formula & symmetry & case & functional & remark & result & measured \\
\hline
CaMgLa₂ & No. 99 & neutral interstitial O atom (Oᵢ), 32-atom cell, from the pure elements & PBEsol & - & defect formation energy -5.5 eV & - \\
rock-salt GaN & Fm-3m & (110) surface, 4.5 Å film & r2SCAN & doubtful & E_vac − E_F 4.9 eV & GaN (P63mc): work function = 4.1 eV \\
Al₄Zr₂C₅ & No. 166 & Zr-site Au (Au_Zr), 1 in 8 & PBEsol & - & substitutional energy 6.9 eV & - \\
MnGaGe & I4/mmm & (001) surface, 5.7 Å film & r2SCAN & doubtful & surface energy per unit area 1.0 J/m^2 & - \\
PtSbS & No. 198 & S-site Te (Te_S), 1 in 8 & PBEsol & - & electronic density of states near the Fermi level (within about 0.4 eV) 0.417 states/eV per atom & - \\
Co₂Al₅ & No. 194 & - & HSE06 & - & heat of formation -0.3 eV/atom & formation enthalpy = -70 kcal/mol, or -0.434 eV/atom (298 K) \\
Pd6AlSn2 & P-62m & Zn substituting for Sn, 8.33% Zn & HSE06 & - & electronic density of states near the Fermi level (within about 0.4 eV) 0.277 states/eV per atom & - \\
TaFe2Al & P4/mmm & - & SOGGA & - & computed gap between the highest occupied and lowest unoccupied levels 0.000 eV & - \\
Co₂Ni₄Al₉ & No. 146 & - & TPSS & doubtful: it includes the strain energy of another functional's geometry & ΔE_mix vs. P3̄m1 Co₂Al₃ and P3̄m1 Ni₂Al₃ -6.233 meV/atom & - \\
YCu₄ & No. 139 & - & LDA & - & electronic density of states near the Fermi level (within about 0.2 eV) 0.440 states/eV per atom & - \\
SnGe₁₄Si & No. 160 & neutral Ge vacancy defect (Vac_Ge) (site 9 of 14), 48-atom cell & r2SCAN & - & largest on-site spin moment 0.000 Bohr magnetons & - \\
Mg2PdBi & P4/mmm & Ag substituting for Mg, 1 in 16 & MS-B86bl & doubtful: it includes the strain energy of another functional's geometry & substitutional energy 0.7 eV & - \\
AsS2 & C2 & sheet, 2 layers & HISS & - & computed band-gap energy 3.4 eV & - \\
Fe₄PtNi & - & thin film exposing the (110) face, about 8 Å thick (on the ordered crystal's own axes), with Co for the outermost Fe & HSE06 & - & computed band-gap energy 0.0 eV & - \\
Fe₄Ir₃Ni & No. 12 & Fe-site Cu (Cu_Fe), 1 in 16 & HSE06 & not the ground state & electronic density of states near the Fermi level (within about 0.4 eV) 0.410 states/eV per atom; spin polarization near the Fermi level -30.61 %; net μ_spin per cell 59.76 Bohr magnetons; largest on-site spin moment 3.439 Bohr magnetons & - \\
Sc3ZrSn2 & P-4m2 & neutral Sc-on-Zr antisite, 24-atom cell & r2SCAN & - & average outward displacement of the defect's nearest neighbors 0.003 Å; maximum host-atom displacement Δr_max 0.023 Å & - \\
ScInSi₂O₇ & No. 5 & - & LDA & - & direction-averaged hole mass m_h (harmonic mean) 2.357 m_e & - \\
HfTi₂Ir₂PdZnIn₂ & No. 38 & - & PET-MAD-S 1.6 (machine-learned potential) & - & cell volume per atom 17 Å³/atom & - \\
KLiO & Cmce & (001) surface, 6.4 Å film & HSE06 & - & computed band-gap energy 3.0 eV & - \\
MoCoNi2Si5 & Imm2 & (010) surface, 7.6 Å film & r²SCAN+rVV10 & - & electronic density of states near the Fermi level (within about 0.2 eV) 0.426 states/eV per atom & - \\
M-fergusonite lutetium niobate & - & (0 1 0) slab, 16.2 Å film & HISS+SOC & - & VBM depth below vacuum 8.9 eV & - \\
copper disulfide & No. 166 & neutral S on the Cu site (S_Cu), 24-atom cell & r2SCAN & - & electronic density of states near the Fermi level (within about 0.4 eV) 0.353 states/eV per atom & - \\
V₂WMoTe₈ & No. 156 & Mo-site Nb (Nb_Mo), 1 in 4 & HSE06 & doubtful: the moment doesn't fit the electron count, so bands are partly filled on this k-mesh & computed gap between the highest occupied and lowest unoccupied levels 0.000 eV; net μ_spin per cell 8.5 Bohr magnetons; largest on-site spin moment 1.402 Bohr magnetons & - \\
PtPdSi & No. 8 & neutral Pd vacancy defect (Vac_Pd) (11-fold site), 27-atom cell, from the pure elements & PBEsol & - & defect formation energy 1.3 eV & - \\
InAl₄AsSb₃P & No. 8 & - & HSE06 & - & computed band-gap energy 1.5 eV & - \\
GeSi₁₁ & No. 146 & Ge-site In (In_Ge), 1 in 4 & GFN1-xTB (tight binding) & - & computed width of the largest electronic gap close to E_F 0.368 eV; computed gap between the highest occupied and lowest unoccupied levels 0.000 eV & - \\
MgHg2Zn2Te5 & I-4m2 & Au substituting for Mg, 1 in 5 & r²SCAN+SOC & - & substitutional energy 2.5 eV & - \\
Fe₃PtPd₂ & No. 47 & - & PET-OMat-S (machine-learned potential) & - & polycrystalline shear modulus in the Voigt-Reuss-Hill approximation 122.2 GPa; Young's modulus (Voigt–Reuss–Hill average) 242.9 GPa; Poisson's ratio (Voigt–Reuss–Hill average) -0.006; longitudinal wave velocity of the polycrystalline aggregate 4.462 km s⁻¹; isotropic aggregate V_S 3.164 km s⁻¹; Debye temperature from elastic constants 433.6 K & - \\
Fe7Co & I4/mmm & - & MACE-MPA-0 (machine-learned potential) & - & C44 133.1 GPa; Poisson's ratio (Voigt–Reuss–Hill average) 0.293; longitudinal wave velocity of the polycrystalline aggregate 6.656 km s⁻¹; isotropic aggregate V_S 3.603 km s⁻¹; Debye temperature from elastic constants 525.3 K & - \\
Cd₂Zn₄S₃Se₃ & No. 156 & neutral Zn self-interstitial (Znᵢ), 48-atom cell, from the pure elements & PBEsol & doubtful & defect formation energy 2.0 eV & - \\
CrRh₂ & No. 63 & (0 1 0) slab, 6.8 Å film & PBEsol & - & computed band-gap energy 0.0 eV & - \\
Ba₄Mg₄AlGa₃ & No. 107 & - & r2SCAN & - & heat of formation -0.3 eV/atom & - \\